- Ag(110) with a ferroelectric orthorhombic ZrO$_2$(110) overlayer: r²SCAN+rVV10 (remark: this method missed its lab check) clamped-ion relative permittivity of the film in the thickness direction 5.11
- P-3m1 La2O3(0001) on monolayer WSe2: r²SCAN+rVV10 (remark: this method missed its lab check) clamped-ion relative permittivity of the film in the thickness direction 4.42
- RuAl(100) with a ZnGa$_2$O$_4$(100) overlayer: r²SCAN+rVV10 (remark: this method missed its lab check) clamped-ion relative permittivity of the film in the thickness direction 3.88
- Pca21 ZrO2(210) on P-6m2 WC(11-20): r²SCAN+rVV10 (remark: this method missed its lab check) clamped-ion relative permittivity of the film in the thickness direction 4.98
- Mo(110) with a Mg(OH)$_2$(0001) overlayer: r²SCAN+rVV10 (remark: this method missed its lab check) clamped-ion relative permittivity of the film in the thickness direction 2.56
- NiAl(110) with an AlF$_3$(11$\bar{2}$0) overlayer: r²SCAN+rVV10 (remark: this method missed its lab check) clamped-ion relative permittivity of the film in the thickness direction 1.98
- WSe$_2$ monolayer with a BaF$_2$(111) overlayer: r²SCAN+rVV10 (remark: this method missed its lab check) clamped-ion relative permittivity of the film in the thickness direction 2.30
- Ta(100) with a trigonal SiO$_2$(01$\bar{1}$1) overlayer: r²SCAN+rVV10 (remark: carriers leaked into the film; this method missed its lab check) clamped-ion relative permittivity of the film in the thickness direction 2.46
- I41/amd ZrSiO4(110) on P42/mnm RuO2(100): r²SCAN+rVV10 (remark: this method missed its lab check) clamped-ion relative permittivity of the film in the thickness direction 3.83
- Nb(100) with a Si$_2$CN$_4$(100) overlayer: r²SCAN+rVV10 (remark: this method missed its lab check) clamped-ion relative permittivity of the film in the thickness direction 2.88
- RuO$_2$(100) with a TiO$_2$(100) (P4$_2$/mnm) overlayer: r²SCAN+rVV10 (remark: this method missed its lab check) clamped-ion relative permittivity of the film in the thickness direction 6.59
- Rh(111) with a cubic ZrO$_2$(111) (distorted by relaxation) overlayer: r²SCAN+rVV10 (remark: this method missed its lab check) clamped-ion relative permittivity of the film in the thickness direction 5.18